{"compound": "tetragonal HfZrSi2O8", "space_group": "I-4m2, #119", "system": "neutral Si monovacancy (VSi) (site 1 of 2), 36-atom host supercell", "method": "GGA-PBE", "total magnetic moment per cell [Bohr magnetons]": 3.999, "highest spin magnetic moment among all atomic sites [Bohr magnetons]": 0.695}
{"compound": "orthorhombic zirconia", "space_group": "Ccce, #68", "system": "Y on the Zr site (YZr), +2% biaxial strain in the (110) plane, 1/8 doping", "method": "GGA-PBEsol", "total magnetic moment per cell [Bohr magnetons]": 0.933, "highest spin magnetic moment among all atomic sites [Bohr magnetons]": 0.044}
{"compound": "orthorhombic BC2N", "space_group": "Pmm2, #25", "system": "neutral N antisite on the B site (NB), 32-atom host supercell", "method": "GGA-PBE", "total magnetic moment per cell [Bohr magnetons]": 1.984, "highest spin magnetic moment among all atomic sites [Bohr magnetons]": 0.528}
{"compound": "tetragonal Hf2ZrTiO8", "space_group": "I-4, #82", "system": "neutral Hf monovacancy (VHf) (4-fold site), 24-atom host supercell", "method": "GGA-PBE", "remark": "doubtful", "total magnetic moment per cell [Bohr magnetons]": 4, "highest spin magnetic moment among all atomic sites [Bohr magnetons]": 0.449}
{"compound": "Cd4ZnS3Se2", "space_group": "Cm", "system": "As substituting for S (site 1 of 3), 1 in 9", "method": "vdW-DF", "remark": "doubtful: the moment doesn't fit the electron count, so bands are partly filled on this k-mesh", "total magnetic moment per cell [Bohr magnetons]": 0.503, "highest spin magnetic moment among all atomic sites [Bohr magnetons]": 0.193}
{"compound": "tetragonal Li2HgI4", "space_group": "P-42m, #111", "system": "neutral Li monovacancy (VLi), 28-atom host supercell", "method": "GGA-PBE", "total magnetic moment per cell [Bohr magnetons]": 0.998, "highest spin magnetic moment among all atomic sites [Bohr magnetons]": 0.127}
{"compound": "Ba2ScTaO6", "space_group": "Pmm2", "system": "Cl substituting for O (site 1 of 5), 1 in 24", "method": "GGA-PBE", "remark": "doubtful", "total magnetic moment per cell [Bohr magnetons]": 0.333, "highest spin magnetic moment among all atomic sites [Bohr magnetons]": 0.103}
{"compound": "monoclinic Li5PCl2", "space_group": "P2/m, #10", "system": "Mg on the Li site (MgLi) (site 4 of 5), site fraction 1/20", "method": "r²SCAN", "total magnetic moment per cell [Bohr magnetons]": 0.998, "highest spin magnetic moment among all atomic sites [Bohr magnetons]": 0.109}
{"compound": "orthorhombic LuYAl2O6", "space_group": "Imm2, #44", "system": "Zr on the Lu site (ZrLu), site fraction 1/4", "method": "GGA-PBEsol", "total magnetic moment per cell [Bohr magnetons]": 0.999, "highest spin magnetic moment among all atomic sites [Bohr magnetons]": 0.594}
{"compound": "trigonal ordered In0.5Al0.5N", "space_group": "P3m1, #156", "system": "neutral Al monovacancy (VAl), 36-atom host supercell", "method": "DFT-LDA", "total magnetic moment per cell [Bohr magnetons]": 2.955, "highest spin magnetic moment among all atomic sites [Bohr magnetons]": 0.700}
{"compound": "rhombohedral AlBNP", "space_group": "R3m, #160", "system": "neutral N monovacancy (VN), 28-atom host supercell", "method": "PBE+D3(BJ)", "total magnetic moment per cell [Bohr magnetons]": 0.996, "highest spin magnetic moment among all atomic sites [Bohr magnetons]": 0.153}
{"compound": "4H-silicon carbide", "system": "N on the C site (NC) (site 2 of 2), site fraction 1/16", "method": "r²SCAN+rVV10", "remark": "doubtful", "total magnetic moment per cell [Bohr magnetons]": 0.187, "highest spin magnetic moment among all atomic sites [Bohr magnetons]": 0.013}
{"compound": "tetragonal AlVSe4", "space_group": "I-4, #82", "system": "neutral vanadium antisite on the Al site, 30-atom supercell at +1.2% (001) epitaxial strain", "method": "DFT-LDA", "total magnetic moment per cell [Bohr magnetons]": 2, "highest spin magnetic moment among all atomic sites [Bohr magnetons]": 0.824}
{"compound": "ScGaAlInO6", "space_group": "R3", "system": "Cd substituting for Al, 1 in 4", "method": "DFT-LDA", "total magnetic moment per cell [Bohr magnetons]": 1, "highest spin magnetic moment among all atomic sites [Bohr magnetons]": 0.115}
{"compound": "orthorhombic In2GaPAs2", "space_group": "Imm2, #44", "system": "neutral As monovacancy (VAs) (next to 2 Ga and 2 In), 30-atom host supercell", "method": "PBEsol+D3(BJ)", "remark": "doubtful", "total magnetic moment per cell [Bohr magnetons]": 0.001, "highest spin magnetic moment among all atomic sites [Bohr magnetons]": 0.000}
{"compound": "aluminum nitride", "system": "neutral N self-interstitial (N_i), 36-atom supercell at -0.5% (0001) epitaxial strain", "method": "GGA-PBEsol", "total magnetic moment per cell [Bohr magnetons]": 1, "highest spin magnetic moment among all atomic sites [Bohr magnetons]": 0.399}
{"compound": "trigonal Ga8Te2Se3S3", "space_group": "P3m1, #156", "system": "Ge on the Ga site (GeGa) (site 2 of 8), site fraction 1/24", "method": "DFT-LDA", "remark": "doubtful", "total magnetic moment per cell [Bohr magnetons]": 0.001, "highest spin magnetic moment among all atomic sites [Bohr magnetons]": 0.000}
{"compound": "rhombohedral Li2TaNbO6", "space_group": "R3, #146", "system": "W on the Ta site (WTa), site fraction 1/4", "method": "r²SCAN", "remark": "doubtful", "total magnetic moment per cell [Bohr magnetons]": 0.333, "highest spin magnetic moment among all atomic sites [Bohr magnetons]": 0.190}
{"compound": "tetragonal cadmium chromium selenide", "space_group": "I41/amd, #141", "system": "Pb on the Cr site (PbCr), site fraction 1/8", "method": "mBJ", "total magnetic moment per cell [Bohr magnetons]": 20, "highest spin magnetic moment among all atomic sites [Bohr magnetons]": 2.880}
{"compound": "tetragonal Rb3KH2F2", "space_group": "I4/mmm, #139", "system": "neutral F monovacancy (VF), 32-atom host supercell", "method": "r²SCAN+D3(BJ)-ATM", "total magnetic moment per cell [Bohr magnetons]": 1, "highest spin magnetic moment among all atomic sites [Bohr magnetons]": 0.017}
{"compound": "trigonal ordered W0.5Mo0.5Se2", "space_group": "P-3m1, #164", "system": "Bi on the Se site (BiSe) (site 2 of 4), Bi doping level: 12.5%", "method": "MS2", "remark": "doubtful", "total magnetic moment per cell [Bohr magnetons]": 0.131, "highest spin magnetic moment among all atomic sites [Bohr magnetons]": 0.098}
{"compound": "orthorhombic AlGa2As3", "space_group": "Imm2, #44", "system": "Fe on the Ga site (FeGa), site fraction 1/10", "method": "r²SCAN", "total magnetic moment per cell [Bohr magnetons]": 5, "highest spin magnetic moment among all atomic sites [Bohr magnetons]": 3.521}
{"compound": "rhombohedral ScInGa2O6", "space_group": "R3, #146", "system": "Cd on the Ga site (CdGa) (site 1 of 2), site fraction 1/8", "method": "optB88-vdW", "total magnetic moment per cell [Bohr magnetons]": 1, "highest spin magnetic moment among all atomic sites [Bohr magnetons]": 0.113}
{"compound": "orthorhombic Al2TaNbO8", "space_group": "Pnc2, #30", "system": "neutral Al monovacancy (VAl) (site 2 of 2), 48-atom host supercell", "method": "r²SCAN", "remark": "doubtful", "total magnetic moment per cell [Bohr magnetons]": 3}
{"compound": "ScAl5N6", "space_group": "C2/m", "system": "C substituting for N (site 2 of 2), 1 in 18", "method": "r²SCAN", "remark": "doubtful: the moment doesn't fit the electron count, so bands are partly filled on this k-mesh", "total magnetic moment per cell [Bohr magnetons]": 0.860, "highest spin magnetic moment among all atomic sites [Bohr magnetons]": 0.237}
{"compound": "rhombohedral ordered Ba0.5Sr0.5F2", "space_group": "R-3m, #166", "system": "K on the Ba site (KBa), site fraction 1/4", "method": "r²SCAN", "remark": "doubtful", "total magnetic moment per cell [Bohr magnetons]": 0.002, "highest spin magnetic moment among all atomic sites [Bohr magnetons]": 0.001}
{"compound": "boron nitride", "system": "Ge on the B site (GeB) in a sheet, site fraction 1/16", "method": "GGA-PBEsol", "total magnetic moment per cell [Bohr magnetons]": 1, "highest spin magnetic moment among all atomic sites [Bohr magnetons]": 0.298}
{"compound": "CdBr2", "system": "neutral Br vacancy in a sheet, 36-atom cell", "method": "GGA-PBE", "total magnetic moment per cell [Bohr magnetons]": 1, "highest spin magnetic moment among all atomic sites [Bohr magnetons]": 0.052}
{"compound": "tetragonal HfZr2TiO8", "space_group": "I-4, #82", "system": "neutral Hf monovacancy (VHf), 48-atom host supercell", "method": "DFT-LDA", "total magnetic moment per cell [Bohr magnetons]": 4, "highest spin magnetic moment among all atomic sites [Bohr magnetons]": 0.446}
{"compound": "trigonal Ga4Al2N3P3", "space_group": "P3m1, #156", "system": "neutral P monovacancy (VP) (site 2 of 3), 36-atom host supercell", "method": "GGA-PBEsol", "remark": "doubtful", "total magnetic moment per cell [Bohr magnetons]": 0.123, "highest spin magnetic moment among all atomic sites [Bohr magnetons]": 0.017}
{"compound": "trigonal ScAgP2S6", "space_group": "P-31c, #163", "system": "Ca on the Sc site (CaSc), site fraction 1/4", "method": "r²SCAN+D3(BJ)", "remark": "doubtful", "total magnetic moment per cell [Bohr magnetons]": 1}
{"compound": "tetragonal zinc sulfide", "space_group": "I-4m2, #119", "system": "neutral Zn monovacancy (VZn), 32-atom supercell at -1.2% (001) epitaxial strain", "method": "r²SCAN", "remark": "doubtful: the moment doesn't fit the electron count, so bands are partly filled on this k-mesh", "total magnetic moment per cell [Bohr magnetons]": 0.889, "highest spin magnetic moment among all atomic sites [Bohr magnetons]": 0.107}